PBEsol predicts that C1 Sn1 Ti1 Zr1 (P6_3mc) has a second-order elastic constant C33 of 262.4 GPa, a second-order elastic constant C44 of 100.9 GPa, a Voigt-Reuss-Hill Poisson ratio ν_VRH of 0.229, a polycrystalline longitudinal elastic wave velocity vl of 6.197 km/s, an aggregate shear-wave velocity VS of 3.676 km/s and a Debye temperature from elastic wave velocities of 480.2 K.
r2SCAN predicts that Ru1 Ta1 V1 W1 (P4mm) has a wavenumber of the lowest-lying optical phonon at the Brillouin zone centre (negative if imaginary) of 126.5 cm-1.
r2SCAN predicts that Au2 Mo3 V3 (R32) (on the lattice of V3Mo3Ni2) has a wavenumber of the lowest-lying optical phonon at the Brillouin zone centre (negative if imaginary) of 104.0 cm-1.
HISS predicts that Cr1 Mo2 V2 (I4mm) has a density of states within about 0.4 eV of the Fermi energy of 0.524 states/eV per atom and an E_mix (ref. V2Cr3 and V2Mo3, both I4/mmm) of 22.41 meV/atom.
r2SCAN+D4 gives Ba3MgO4 (R-3c) an ε∞ (isotropic average) of 3.861, an isotropically averaged refractive index n(λ → ∞) of 1.965 and a Δn (ne − no) of 0.059.
PBEsol+DMFT predicts that RhSn (P63/mmc) has a maximum PM-phase persistent d-shell moment of 0.000 μB, a maximum instantaneous local moment of a d shell of 1.129 μB and a quasiparticle mass renormalization of 1.065.
AFQMC predicts that Ge1 In1 Na1 O4 (I-4) has an energy of cohesion of 4.474 eV per atom.
optB88-vdW gives Hf1 Nb1 Ru1 Zn1 (I4/mmm) (remark: doubtful: it relaxed to a cell whose proportions differ from the given one's by over 8%) a density of states within about 0.4 eV of the Fermi energy of 0.886 states/eV per atom.
r2SCAN predicts that B1 Mg3 N3 (P4/mmm) (+3.6% shear strain between [110] and [001]) has an E(ε) − E(0) of 1.269 meV/atom and a shear stress of 1.124 GPa.
PBEsol gives Hf2Au3Li (P4mm) a calculated E_gap of 0.0 eV.
r2SCAN predicts that FeNiP (P-62m) (+5.4% shear strain between [11-20] and [0001]) (remark: without LO-TO splitting) has a top zone-centre optical mode of 425 cm-1.
r2SCAN predicts that Al2 Ga3 N5 (I-4m2) has a volume of 11 Å³ per atom.
MS-B86bl predicts that Ag2 Cu1 Hf8 Ni1 (I4/mmm) has a density of states within about 0.4 eV of the Fermi energy of 0.580 states/eV per atom.
HSE06 predicts that In6AlP4As3 (R3m) has a calculated min. direct gap of 1.113 eV and a harmonic mean of the directional hole effective masses of 0.184 mₑ.
LDA predicts that Pb2MgSnTe4 (R3m) (+2% biaxial strain in the (11-20) plane, other dimensions held) has an E(ε) − E(0) of 7.978 meV/atom and a mean in-plane normal stress in the tension-positive convention of 1.863 GPa.
r2SCAN+D3(BJ)-ATM gives YSbO4 (I41/amd) a static εr of 12.
rVV10 predicts that Se3 Sn2 (P-3m1) has a calculated E_gap of 0.0 eV.
PBEsol gives Ga1 O1 P1 S3 (P1) (-2.4% uniaxial strain along [001]) (remark: without LO-TO splitting) a top zone-centre optical mode of 944 cm-1.
optB86b-vdW gives Al3 Co1 Ni2 Zr3 (P-62m) a density of states within about 0.2 eV of the Fermi energy of 0.721 states/eV per atom.
r2SCAN gives Cd1 Hg1 Se2 (I-42d) a VRH shear modulus G of 14.36 GPa, a VRH-averaged elastic modulus E of 39.38 GPa, a second-order elastic constant C11 of 61.37 GPa, a second-order elastic constant C12 of 45.65 GPa and a second-order elastic constant C13 of 45.78 GPa.
PET-MAD-S 1.6 (machine-learned potential) predicts that Ca4 Ga1 Sn1 (P4/mmm) has a VRH shear modulus G of 15.15 GPa, a VRH-averaged elastic modulus E of 38.45 GPa, a second-order elastic constant C11 of 44.42 GPa, a second-order elastic constant C12 of 25.45 GPa, a second-order elastic constant C13 of 12.43 GPa and a second-order elastic constant C33 of 60.27 GPa.
PBEsol predicts that Ge3 Pt1 Sr1 (I4mm) has a resistivity ρ at 300 K of 20 μΩ·cm.
OFR2 gives Mo1 Sn1 W1 (I4/mmm) a density of states within about 0.2 eV of the Fermi energy of 0.324 states/eV per atom.
AM05 predicts that Al3 Pt1 Ta2 (R-3m) (remark: doubtful: it includes the strain energy of another functional's geometry) has a ΔHf of -0.6 eV per atom.
HSE06 predicts that BaYPd2Ga2 (P-3m1) has a volume of 24 Å³ per atom.
HSE06 gives Cu1 Ni1 P2 Y1 (I-4m2) a volume of 14 Å³ per atom.
LDA predicts that C2 Hf4 P1 Sb1 (P-6m2) has a ΔHf of -1.0 eV per atom.
HSE06 gives Al1 Ga1 In2 Sb4 (I-4) a calculated E_gap of 0.8 eV.
PBEsol predicts that As2 Cu2 Hg1 Sr1 (P-3m1) has a ΔHf of -0.3 eV per atom.
MS0 predicts that Li1 Na1 O3 Sn1 (C2) (remark: doubtful: it includes the strain energy of another functional's geometry) has a ΔHf of -1.9 eV per atom.
r2SCAN gives Ba1 Cu3 O5 Sr1 (Amm2) a distance from oxygen to the furthest atom in its first coordination sphere of 1.996 Å.
SCAN+rVV10 gives Pt1 S1 Sn1 Te3 (P3m1) (-1% uniaxial strain along [11-20]) a volume of 25 Å³ per atom.